Calculated properties

[HSE06] zinc silicate-III (Pnma, #62), -0.5% isotropic strain within the (010) plane: calculated bandgap = 4.7 eV [measured: unstrained Zn2SiO4 (willemite, R-3): band gap 5.4 eV]
[r2SCAN] CaMgSe2 (R3m): calculated bandgap = 2.6 eV
[HSE06] WMoRhPt (Pmmm): calculated bandgap = 0.0 eV
[HSE06] MoPd3 (P6_3/mmc, #194): calculated bandgap = 0.0 eV
[HSE12s] Na2AuCoO4 (Cm, #8): calculated bandgap = 4.0 eV
[DSH] tetragonal BaO2 (I4/mmm): calculated bandgap = 5.6 eV
[MS1] AuAlTe2 (I-42d, #122): calculated bandgap = 0.5 eV
[r2SCAN] Zn6S5Se (C222, #21): calculated bandgap = 2.5 eV
[HSE06] CdSn4Se5 (I4/m, #87): calculated bandgap = 0.3 eV
[LDA] trigonal Se (P3121), +3.38% shear strain between [0001] and [1-100] (remark: doubtful: it relaxed to a cell whose proportions differ from the given one's by over 8%): calculated bandgap = 0.1 eV [measured: unstrained Se (grey (trigonal), P3121): band gap 1.8 eV]
[optPBE-vdW] CeSn3O8 (Pm-3m, #221): calculated bandgap = 0.2 eV
[WC] ordered AlAs0.8Sb0.2 (I-4, #82), under uniaxial strain of -0.8% in the [001] direction: calculated bandgap = 1.2 eV
[r2SCAN+D3(BJ)] ordered Sr0.5Ca0.5Mg2InSn (Amm2, #38): calculated bandgap = 0.0 eV
[CAM-B3LYP] ordered Al0.5InGa0.5O3 (P-6m2, #187), lattice parameters set to ScIn2GaO6 values: calculated bandgap = 6.0 eV
[HSE06] ordered Cs0.25Rb0.25Li0.5I (Imm2, #44), -2% isotropic strain within the (100) plane: calculated bandgap = 4.5 eV
[CAM-B3LYP] cubic titanium(IV) sulfide: calculated bandgap = 2.7 eV [measured: TiS2 (CdI2 type, P-3m1): band gap 0.3 eV (single crystal)]
[HSEsol] Ba3La3AlGa2Si3 (C2, #5): calculated bandgap = 0.0 eV
[PBEsol+DMFT] Mn3Sn (Pm-3m, #221) (remark: not the ground state): calculated bandgap = 0.0 eV [measured: Mn3Sn (P63/mmc): band gap 0 eV (a metal, no gap)]
[HSE06] BaAg2GeSSe3 (P1, #1), under uniaxial strain of -1% in the [100] direction: calculated bandgap = 1.2 eV
[BEEF-vdW] strontium carbonate (Imm2, #44), lattice parameters set to BaCO3 values: calculated bandgap = 3.8 eV
[LDA] half-Heusler MnCoTe: calculated bandgap = 0.0 eV
[SG4] ScZrSi2As2 (P4mm, #99): calculated bandgap = 0.0 eV
[TM] Ti2N2O (I4/mmm, #139): calculated bandgap = 0.8 eV
[optB88-vdW] D022 VPt3 (I4/mmm): calculated bandgap = 0.0 eV